Co3NiSi8 (space group Pm-3m) by anisotropic Eliashberg theory in r²SCAN → anisotropic Eliashberg T_c (r2SCAN, with any spin-orbit correction) 0.0 K